Within HSE06, tetragonal CuSr$_{2}$O$_{4}$ (space group I4/mmm, #139) (at 8 gigapascals) is found to have a lowest optical phonon at the zone centre (negative if imaginary) of 136.2 cm⁻¹.